According to DFT-PBEsol, AuPdLaCa (Amm2, #38) has a lowest zone-centre optic mode frequency (negative when imaginary) of 71.73 cm⁻¹, an EPC constant λ of 0.328 and an electron MFP at room temperature of 6.742 nm.